[r2SCAN] antiperovskite Mn₃ZnN (remark: the magnetic order is undecided): total magnetic moment per atom = 2.1 μ_B/atom
[r2SCAN] Ti₃InO (Pm3̄m) (remark: the magnetic order is undecided): total magnetic moment per atom = 0.6 μ_B/atom
[r2SCAN+rVV10] CuSn₂Sb₃ (Cc): total magnetic moment per atom = 0.0 μ_B/atom
[r2SCAN] Mn₂Fe₇ (P3̄m1): total magnetic moment per atom = 2.9 μ_B/atom
[r2SCAN] ScZr₁₆Si₇ (I422): total magnetic moment per atom = 0.0 μ_B/atom
[r2SCAN+rVV10] SiP₂O₇ (P6₃/m): total magnetic moment per atom = 0.0 μ_B/atom
[LDA] HfTi₅N₅ (C2/m): total magnetic moment per atom = 0.0 μ_B/atom
[r2SCAN+rVV10] Hf₂FeSi₂ (C2/m): total magnetic moment per atom = 0.0 μ_B/atom
[r2SCAN] Rb₂AgTaS₄ (Fddd): total magnetic moment per atom = 0.0 μ_B/atom
[r2SCAN+rVV10] BaAu₂SnS₄ (C222₁): total magnetic moment per atom = 0.0 μ_B/atom
[r2SCANh] PbMg₄Ti₅O₁₆ (Cm): total magnetic moment per atom = 0.0 μ_B/atom
[r2SCAN] CaAg₂Cd₉ (I4₁/amd): total magnetic moment per atom = 0.0 μ_B/atom
[r2SCAN] Sc₂NpO₆ (P321) (remark: the magnetic order is undecided): total magnetic moment per atom = 0.1 μ_B/atom
[r2SCAN] Ti3SnO (Pm-3m): total magnetic moment per atom = 0.7 μ_B/atom
[r2SCAN] TaNb (Pm-3m): total magnetic moment per atom = 0.0 μ_B/atom
[rev-vdW-DF2] rhombohedral Sb₂Te₃: total magnetic moment per atom = 0.0 μ_B/atom